crystal & case & theory & shortest C–B bond length between adsorbate and surface [Å] & longest intra-adsorbate C-C bond length [Å] \\
\hline
CH3C(CH2)CH3 adsorbed on Mo(110) precovered with 23.2 B per nm² & 1.12 nm² cell & rev-vdW-DF2 & 1.61 & 1.55 \\